4H-silicon carbide (space group No. 186), iron substitutional on silicon (FeSi), 4H polytype, charge 0, spin 2, on the hexagonal site of Si, about Cs symmetry, nucleus: C with 3 Si at 1.87 to 1.90 Å and 1 Fe at 1.98 Å, 1.98 Å from the atom with the most spin, mean of 2 alike / hybrid DFT (HSE06) / smallest-magnitude principal value of the ¹³C hyperfine tensor -0.74 MHz / middle principal component of the carbon-13 HFC tensor (ordered by magnitude) -2.40 MHz / ¹³C hyperfine tensor eigenvalue with the largest absolute value -11.2 MHz / core-polarization correction to the ¹³C Fermi-contact hyperfine coupling 3.18 MHz
TiBr4 on the hydroxylated (001) facet of anatase-phase TiO2 carrying 4.7 terminal OH groups per nm², intact molecule, surface coverage 0.78 nm^-2 / r2SCAN+rVV10 (remark: the real surface's reconstruction is left out) / Bader net charge on the adsorbed molecule or its fragments -0.10 e / VL shift upon adsorption 0.24 eV
wurtzite Al0.83Sc0.17N with Lu on 2.08% of the cation sites, stress-free, one quasi-random Al39Sc8LuN48 cell / hybrid DFT (HSE06) (remark: the same calculation in r2SCAN+rVV10 missed its lab check) / ordinary component of the high-frequency dielectric tensor, E ⊥ c 4.49 / ion-clamped dielectric constant parallel to c 4.68
hcp titanium, diffusion of the Re_Ti-V_Ti complex, path: the lowest for long-range travel within one plane / DFT (r2SCAN) (remark: a rival form or path lies close; the same calculation in PBEsol missed its lab check) / migration volume (positive if pressure raises the barrier) -0.8 Å³ / rate of change of the diffusion barrier with equibiaxial tensile strain in the (001) plane 3 meV/% / lowest (signed) strain coefficient of the migration energy among orientations, under uniaxial tension along [100] -33 meV/% / (∂Em/∂ε)_max over orientations, uniaxial stress along [100], tension positive 61 meV/%
a-InGaZnO4 model prepared by cooling at 3 K/ps, O atom (bonded to 2 In, 1 Ga and 1 Zn; 3.47 Å from the defect) at interstitial H (charge +1; as a hydroxyl; nearest metals Zn at 2.5 Å, Zn at 2.6 Å, In at 2.7 Å, Zn at 2.9 Å and Zn at 3.0 Å) / HSE06 on r2SCAN geometries (remark: such values missed their lab check; a learned potential made the glass) / ¹⁷O QCC (C_Q) -2.37 MHz
zinc-blende Ge0.5Si0.5, zinc substitutional on germanium (ZnGe), ordered structure, -2 charge state, defect concentration 1×10²⁰ cm⁻³, electron-phonon scattering neglected / HSE06 (partly with r2SCAN force constants) + T-matrix and Boltzmann transport (remark: the same calculation in r2SCAN missed its lab check on dopants that give free carriers; the real, disordered material conducts heat much less well) / κ_lat at 300 K with the defects modeled as pure mass disorder 130 W/m·K / lattice thermal conductivity κL at 300 K including only the force-constant perturbation of the defect 81.8 W/m·K
Cu (space group Fm-3m), W-Cl pair (W on Cu's site and Cl on Cu's site), 108-site supercell / RPBE on rescaled r2SCAN geometries (remark: not checked against measurements; only an order of magnitude, with no vibrational entropy) / log10 of the equilibrium association constant K = [XY]/([X][Y]) in dilute solution at 100 °C (pair and free-solute concentrations per host atom) 3.0 / log10 of the equilibrium association constant K = [XY]/([X][Y]) in dilute solution at 400 °C (pair and free-solute concentrations per host atom) 2.3
elemental silver (Ag) (space group No. 225), exchange of a host Ag atom with a neighboring Ag vacancy, jump vector (0, 0.5, 0.5) in fractional coordinates, jump length 2.9 Å / RPBE (remark: not checked against measurements) / saddle-point energy relative to the initial state 0.52 eV
Ce-doped polar orthorhombic HfO2 (Pca2₁) with Ce on 6.25% of cation sites, Hf30Ce2O64 SQS (one configuration), (001) film, in-plane strain 0% biaxial, single domain, long axis labelled 1, polarization axis labelled 3 with its sense taken from the fluorite parent / DFT (r2SCAN) (remark: not checked against measurements) / elastic constant C44 94 GPa / elastic constant C55 87 GPa / elastic constant C66 128 GPa
m-zirconium dioxide, iridium substitutional on zirconium (IrZr), energetically preferred configuration in each charge state / hybrid DFT (HSE06) (remark: not checked against measurements) / formation energy change ΔE_form at the VBM for defect charge -1 and a -1.5% hydrostatic change in cell volume 10 meV / formation energy change ΔE_form at the VBM for defect charge -1 and a +1.5% hydrostatic change in cell volume 15 meV / strain-induced shift in formation energy under -2% in-plane biaxial strain on (001), q = -1, EF = E_VBM -18 meV / strain-induced shift in formation energy under +2% in-plane biaxial strain on (001), q = -1, EF = E_VBM 49 meV / strain-induced shift in formation energy for charge state q = -1 with EF at the valence band maximum, uniaxial stress along [100], ε = -1% 44 meV / strain-induced shift in formation energy for charge state q = -1 with EF at the valence band maximum, uniaxial stress along [100], ε = +1% -42 meV
neutral Cd atom interacting with a neutral Sb atom in vacuum, lowest potential curve found, separated-atom asymptote set to zero / scalar-relativistic PBE0 (remark: not checked against measurements) / interatomic potential energy U(r) at r = 2.4 Å 0.506 eV / interatomic potential energy U(r) at r = 2.6 Å -0.014 eV / interatomic potential energy U(r) at r = 2.8 Å -0.226 eV
amorphous Al2O3 with 7.2 F per nm², Si atom (bonded to 3 C and Cl) of intact adsorbed SiMe3Cl, coverage 0.90 per nm² / r2SCAN ΔSCF on r2SCAN+rVV10 geometries (remark: its lab check passed, but had no case like this; one small patch, and a learned potential made the glass; the surface is metastable, as it has a lower form) / Si 2p3/2 BE (vs. E_vac of the adsorbate-free surface, one-point calibration to experiment) 107.64 eV
amorphous oxide with a metal composition of In:Ga:Zn = 2:1:2, O atom (bonded to 2 In and 1 Ga; to 2 In, 1 Ga and 1 Zn without the defect; 2.97 Å from the defect) at interstitial H (charge -1; as H on metal; nearest metals Ga at 1.7 Å, In at 1.9 Å, In at 3.0 Å, Ga at 3.0 Å and In at 3.2 Å) / DFT (r2SCAN) (remark: not checked against measurements; a learned potential made the glass; usually not the lowest form at this charge; without the cell's charged background, about 0.2 eV higher per unit of positive charge; with the core hole its sign may differ) / O 1s BE shift (initial state only) vs. mean O BE of the defect-free film -0.13 eV / initial-state oxygen 1s core-electron binding energy minus that of the same atom without the defect 0.26 eV
transition state for diffusion of B into the stepped Mo(321) surface, 1.8 B/nm², most stable subsurface site at depth ≤ 2.15 Å ↔ most stable site at depth 2.15–4.3 Å / rev-vdW-DF2 / lower of the two B vibrational frequencies perpendicular to the path (host atoms fixed) 662 cm⁻¹ / higher of the two B vibrational frequencies perpendicular to the path (host atoms fixed) 737 cm⁻¹
isolated Ru adatom at the A-type step (square microfacet) of Ru(0001), with every third edge site occupied by Al / DFT-PBEsol (remark: the added element's arrangement is assumed) / dNN(Ru) at the step foot 2.45 Å / Bader charge at the foot of the step -0.04 e / magnitude of the Hirshfeld spin moment at the step's foot 0.00 μB
methylated amorphous SiO2 (a model of SiOCH), with 2.8 Si-CH3 and 1.4 OH per nm², reaction nPrCOOH → C4H7O2* + H* (by O-H scission, opening one of the surface's Si-O bonds; nPrCOOH = butanoic acid), 1.45 nm² cell / HSE06-D3(BJ)//r2SCAN+rVV10 (remark: r2SCAN+rVV10 missed its lab check on barriers; one patch of a glass that a learned potential made; the slab may have a lower form) / activation energy from the adsorbed state 1.71 eV / TS energy relative to separated reactants 0.71 eV